{"compound": "Hf₆InN", "space_group": "R3̄, No. 148", "method": "r2SCAN meta-GGA", "bulk modulus [GPa]": 131}
{"compound": "Li₅Ni₃Ti₂O₁₀", "space_group": "P1̄, No. 2", "method": "r2SCAN+U", "volume [Å³ per atom]": 8.8}
{"compound": "CuGa3As2Te2", "space_group": "P-4m2", "system": "interstitial Zn", "method": "the study of a defect (r2SCAN+rVV10, against HSE06's band edges)", "defect's formation energy in mid-gap, under the growth that favours it [eV]": 2.47, "interstitial's formation energy in mid-gap, from its element [eV]": 1.84}
{"compound": "Ag₆Au₇", "space_group": "R3̄m, No. 166", "method": "r2SCAN meta-GGA", "energy of formation [eV per atom]": 0.01}
{"compound": "Sc₂PdAg", "space_group": "P4/mmm, No. 123", "system": "(103) surface plane", "method": "r2SCAN meta-GGA", "work function [eV]": 3.50}
{"compound": "ordered Sr₀.₅Ca₀.₅Al₂O₄", "space_group": "Imm2, No. 44", "method": "G0W0 with spin-orbit coupling", "computed band gap [eV]": 7.40}
{"compound": "ZrSnO₄", "space_group": "Cmmm, No. 65", "method": "an optimally tuned hybrid (PBE-based)", "tuned share of exact exchange at short range [%]": 25.3, "spread of the Wannier function that it's tuned on [Å²]": 0.95}
{"compound": "InSiS₃", "space_group": "R3̄, No. 148", "method": "r2SCAN+rVV10", "energy of formation [eV per atom]": -0.74}
{"compound": "CuAu₆In₃", "space_group": "R3̄, No. 148", "method": "r2SCAN meta-GGA", "net moment [μB per atom]": 0.00}
{"compound": "Sc₂Ta₂C₃", "space_group": "R3̄m, No. 166", "method": "r2SCAN meta-GGA", "energy of formation [eV per atom]": -0.74}
{"compound": "β-CaB₄O₇", "system": "(010) surface plane", "method": "the study of adsorption in HSE06+D4 (starting from r2SCAN's structures)", "adsorption energy of H2O less that of NH3 by HSE06+D4 [eV]": -0.03}
{"compound": "half-Heusler DyPtBi", "system": "H interstitial", "method": "r2SCAN meta-GGA", "remark": "4f moments left out", "binding energy of one added H atom [eV]": -1.09, "volume that one added H atom takes up [Å³]": 2.2, "change of the cell's net moment with one H atom added [μB]": 0.00}